Calculated properties

- the gas-phase dissociative ionization e⁻ + Rh(EtCp)(CO)2 → Rh(CO)2⁺ + EtCp + 2 e⁻: PBE0-D3(BJ)//ωB97X-D3(BJ) (remark: not checked against measurements; a ground state's spin is unsure) E_th (thermochemical, 0 K) 11.53 eV
- Ti in P63/mmc, neutral Ti vacancy: r²SCAN+rVV10 on rescaled r²SCAN geometries (remark: not checked against measurements) formation enthalpy 2.42 eV; vs measured: Ti (β (bcc), Im-3m): vacancy formation energy 1.55 eV
- the reaction Ni(EtCp)2* → Ni(cyclo[C(CHCH3)CHCHCHCH])(EtCp)* + H* on Ni(111): harmonic transition-state theory on optB88-vdW//rev-vdW-DF2 (remark: the same calculation in rev-vdW-DF2 missed its lab check on barriers) decadic logarithm of the forward rate coefficient in s⁻¹ at 200 °C 8.2, decadic logarithm of the forward rate coefficient in s⁻¹ at 300 °C 9.1, decadic logarithm of the forward rate coefficient in s⁻¹ at 400 °C 9.7, log10 of the backward rate constant in site⁻¹ s⁻¹ at 300 °C and unit coverages -4.4, log10 of the reaction probability per gas-surface collision at 300 °C 0.0
- α-cristobalite SiO2(101) with 4.9 single silanols per nm², etch step (*O)TiF3 + HF(g) → *OH + TiF4(g) (HF breaking the last Ti-O back bond; once the site has reacted with 2 HF; Ti in place of the reacting Si atom; the site also has a dative bond to *OH), 1.63 nm² cell: r²SCAN+rVV10 highest occupied level of the slab relative to the vacuum level before reaction -8.22 eV, E_LUMO − E_vac of the slab before reaction -3.83 eV, outward dipole moment of the cell at the TS relative to the unreacted surface -0.16 e Å
- free pair of neutral bromine and tin atoms, spin-polarized (unrestricted), lowest state found: scalar-relativistic ωB97M-V (remark: unlike r2SCAN's) excess of α over β electrons at an interatomic distance of 0.3 Å 1, excess of α over β electrons at an interatomic distance of 0.7 Å 1
- NH3(ads) → NH2(ads) + H(ads) on NiSi(111) with mixed Ni/Si termination: rev-vdW-DF2 (remark: not checked against measurements) reaction energy with each species adsorbed separately -0.48 eV
- gas-phase dissociative ionization e⁻ + EtCHO → C2H5 + HCO⁺ + 2 e⁻, parent molecule: propanal: ωB97M-V//ωB97X-D3(BJ) E_th (thermochemical, 0 K) 11.74 eV
- diamond-cubic germanium, Si_Ge-Sn_Ge, at the measured lattice, charge 0, atom: Si with 3 Ge at 2.39 Å and 1 Sn at 2.55 Å, part of the defect: DFT-r2SCAN ground-state q_Bader(Si) 0.22 e
- Σ15 (5-12)[11-2] symmetric tilt grain boundary in CsCl-type RuAl: PBEsol + Landauer transport (remark: the same calculation in r2SCAN missed its lab check on pure metals' clean boundaries) ASR (area-specific resistance) 0.909 fΩ m², mean electron reflectivity 54.8 %, Landauer conductance per unit area 0.6023 ×10¹⁵ S/m²
- gaseous Ta(NEt)I3, name: (ethylimido)triiodotantalum: ωB97X-D3(BJ) internuclear separation R(Ta–N) 1.733 angstrom, distance from the tantalum centre to a ligand iodine atom 2.617 angstrom, smallest angle subtended at tantalum by two bonded iodine atoms 112 deg, maximum I-Ta-I angle 113 deg, angle between the Ta–I and Ta–N bonds 106 deg
- Mo(OH)Cl4* → MoCl4* + OH* on Mo(110): harmonic transition-state theory on RPBE//rev-vdW-DF2 decadic logarithm of the forward rate coefficient in s⁻¹ at 200 °C 10.2, decadic logarithm of the forward rate coefficient in s⁻¹ at 300 °C 10.7, decadic logarithm of the forward rate coefficient in s⁻¹ at 400 °C 11.1, log10 of the backward rate constant in site⁻¹ s⁻¹ at 300 °C and unit coverages 2.2
- AlN (wurtzite), Si content 18.8% of cation sites, compensating cation vacancies 6.25% of cation sites, cell and ions relaxed to zero stress, one Al36Si9N48 SQS cell, single ferroelectric domain: r²SCAN+rVV10 (remark: not checked against measurements) piezoelectric constant e33 1.51 C/m2, piezoelectric constant e31 -0.59 C/m2, piezoelectric constant e15 -0.30 C/m2, e31,f -1.02 C/m2
- wurtzite gallium nitride in P6_3mc, Li_Ga-Li_i, charge -1, Cs symmetry, atom: the defect's Li with the shorter distance to its nearest N, with 4 N and 1 Li as neighbours: DFT-r2SCAN (remark: further local modes may be missing) largest principal self-force constant with all other atoms frozen 13.4 eV/Å², self-force constant along the middle principal axis with the rest of the lattice frozen 3.71 eV/Å², on-site force constant along the softest direction (all other atoms fixed) 2.27 eV/Å²
- amorphous AlN with one added Cu atom, charge state +1, E_F at midgap, averaged over the lowest-energy site of each cell: DFT-r2SCAN (remark: not checked against measurements; a learned potential made the glass) insertion energy relative to bulk Cu 1.09 eV, E_sol (ref. free Cu atom) -2.80 eV
- clean α-Al2O3(0001), surface Al atom (bonded to 3 O, and to Cl of the adsorbate; 0.6 Å above the adsorbate-free surface's top heavy atom) beside reacted HCl (split into Cl (on Al) and H (on O)), coverage 0.73 × 10¹⁴ cm⁻²: r²SCAN+rVV10 (remark: other products may be lower) shortest Al–O bond 1.72 angstrom, largest bonded Al–O distance 1.87 angstrom, distance from surface Al to the bonded Cl atom of the adsorbate 2.12 angstrom
- Mg/Hf co-substituted wurtzite GaN with cation-site fractions of 8.33% Mg and 8.33% Hf, zero stress, one Ga40Mg4Hf4N48 special quasirandom structure (SQS): r²SCAN+rVV10 (remark: this method missed its lab check) electronic dielectric constant in the basal plane 5.50, ion-clamped dielectric constant parallel to c 5.69
- amorphous-phase Ga2O3, Ga atom (bonded to 4 O; 3.76 Å from the defect) at an O vacancy (charge 0; the missing O was bonded to 3 Ga; nearest metals Ga at 1.6 Å, Ga at 1.6 Å, Ga at 1.9 Å, Ga at 3.4 Å and Ga at 3.5 Å): DFT-r2SCAN (remark: not checked against measurements; a learned potential made the glass; with the core hole its sign may differ) initial-state chemical shift of the Ga 1s binding energy from its mean in the defect-free film 0.41 eV, initial-state gallium 1s core-electron binding energy minus that of the same atom without the defect 0.02 eV
- gas-phase reaction Ga(NHtBu)3 → Ga(NHtBu)2 + NHtBu: a collision-limit estimate on CCSD(T)//PBE0-D3(BJ) (remark: not checked against measurements) log10 k_∞ (s⁻¹), upper bound, 200 °C -17.9, log10 k_∞ (s⁻¹), upper bound, 300 °C -11.1, log10 k_∞ (s⁻¹), upper bound, 400 °C -6.3
- rocksalt MgO with 1 Mg replaced by Ba in a supercell of 16 formula units, fully relaxed: DFT-PBEsol (remark: not checked against measurements) energy relative to 0.937 rock-salt MgO + 0.063 rock-salt BaO 265.6 meV per formula unit
- monoclinic hafnia in P2_1/c, Cr_Hf center, charge +2, spin 1, about C1 symmetry, nucleus: Hf with 7 O at 2.01 to 2.29 Å, 3.93 Å from the atom with the most spin: DFT-HSE06 (remark: hardly checked against measurements for such a metal; a lower, rearranged state exists; the isotropic part lacks core polarization) ¹⁷⁷Hf HFC principal value A_ii (lowest in magnitude) -8.43 MHz, intermediate-magnitude principal value of the ¹⁷⁷Hf hyperfine tensor -9.02 MHz, ¹⁷⁷Hf A-tensor eigenvalue of largest magnitude -9.60 MHz
- clean TiN(100), reaction [C3H7O]* + Ru(EtCp)2 → EtCp* + [C3H7O]Ru(EtCp) (Ru(EtCp)2 = bis(ethylcyclopentadienyl)ruthenium) at a full inhibitor layer of isopropanol (bound by iPrOH → C3H7O* + ½ H2; 5.0 per nm²), A = 1.78 nm², P = 10 Pa: transition-state theory on rev-vdW-DF2//r²SCAN+rVV10 (remark: not checked against measurements; from a constrained structure, not a true saddle; with estimated vibrations) log10 of the reactive sticking probability at 250 °C -86.7
- amorphous In-Ga-Zn oxide (In:Ga:Zn = 5:1:6), O atom (bonded to 2 In and 2 Zn at 2.06 to 2.28 Å), defect-free, quenched sample 3: DFT-r2SCAN (remark: such values missed their lab check; a learned potential made the glass) ¹⁷O quadrupole coupling constant (C_Q) -2.47 MHz, asymmetry η_Q of the quadrupole coupling tensor 0.62
- an isolated pair of neutral Se and Re atoms, lowest electronic state found, relative to the separate atoms: scalar-relativistic CCSD(T) (remark: not checked against measurements) V(r = 0.6 Å) 1574.9 eV, V(r = 0.7 Å) 874.7 eV, V(r = 0.8 Å) 518.4 eV, V(r = 0.9 Å) 319.9 eV
- gas-phase dissociation NbO(OMe)2 → NbO(OMe) + OCH3: PBE0-D3(BJ)//ωB97X-D3(BJ) (remark: not checked against measurements) 0 K bond dissociation energy 4.69 eV
- the gas-phase dissociation TaF2Cl3 → TaF2Cl2 + Cl: B2GP-PLYP-D3(BJ)//ωB97X-D3(BJ) (remark: not checked against measurements) 0 K bond dissociation energy 4.08 eV
- gaseous TaF5(thf), name: pentafluoro(tetrahydrofuran)tantalum: binary-encounter-Bethe (BEB) theory on Hartree-Fock orbitals with an ωB97M-V threshold (remark: not checked against measurements; Hartree-Fock's electronic state may differ from DFT's) Maxwell-averaged electron ionisation rate coefficient ⟨σv⟩ at T_e = 2 eV 7.1e-17 m³/s, Maxwell-averaged electron ionisation rate coefficient ⟨σv⟩ at T_e = 3 eV 9.6e-16 m³/s, Maxwell-averaged electron ionisation rate coefficient ⟨σv⟩ at T_e = 5 eV 1e-14 m³/s, Maxwell-averaged electron ionisation rate coefficient ⟨σv⟩ at T_e = 10 eV 7.7e-14 m³/s
- Si(110) (rest of the surface covered with H), reaction Si2H5* + H* → SiH2* + SiH4(g) (elimination from an adsorbed fragment; the group's SiH3 leaves with the other site's H, and its Si atom bonds to that site) at two bonded surface atoms (Ge-Si2H5 and Ge-H), 1.25 nm² supercell: transition-state theory on HSE06-D3(BJ)//r²SCAN+rVV10 with a ωB97M-V cluster correction (remark: not checked against measurements; a lower path may exist) common logarithm of the barrier-crossing rate coefficient in s⁻¹ at 400 °C -5.7, common logarithm of the barrier-crossing rate coefficient in s⁻¹ at 600 °C -1.2, common logarithm of the barrier-crossing rate coefficient in s⁻¹ at 800 °C 1.7, common logarithm of the barrier-crossing rate coefficient in s⁻¹ at 1000 °C 3.6
- amorphous silicon oxycarbide with 9% C and no H (modelled as Si42C10O64), one H2 molecule, at one cell's bottleneck, in a ring of 9 Si and 9 O atoms, centred 2.41 Å from the nearest atom of the undisturbed glass, closest contact H to O 2.11 Å, at the transition state: r²SCAN+rVV10 (remark: the glass is a bond-switching model) Bader charge q_mol of the molecule 0.00 e, separation of the bonded atoms in the molecule 0.741 angstrom, largest shift in position of a host atom 0.08 angstrom, glass-network distortion energy ΔE_dist 0.03 eV
- CCCCC adsorbed on Al-terminated Al3Ta(110): rev-vdW-DF2 sum of net atomic Bader charges over the adsorbate -4.40 e, work function shift on adsorption at 1 adsorbate per 1.4 nm² 0.32 eV, largest harmonic frequency of the adsorbed species 1679 cm-1
- reaction C2H6* → 2 CH3* on Si/Ti-terminated C54-TiSi2(131) (axes a < b < c): optB88-vdW//rev-vdW-DF2 (remark: the same calculation in rev-vdW-DF2 missed its lab check) energy barrier for the surface reaction from the adsorbed initial state 2.22 eV, transition-state level on the energy profile, with the gas-phase reactant as zero 1.60 eV
- an isolated pair of neutral Sc and As atoms, lowest electronic state found, head-on collision, by centre-of-mass energy: scalar-relativistic r²SCAN (remark: not checked against measurements) r_min(E = 1000 eV) 0.533 angstrom, r_min(E = 3000 eV) 0.368 angstrom
- fcc Al Σ7 (321)[-111] symmetrical tilt boundary containing Cd, 1.19 nm² per solute atom: DFT-r2SCAN (remark: only its sign was checked against measurements) Δ(2γ_int) per solute atom in the Rice-Wang model, solute in the as-cleaved position (negative = embrittling) -0.17 eV, change in ideal work of separation per area, solute remaining where cleavage leaves it -0.02 J m-2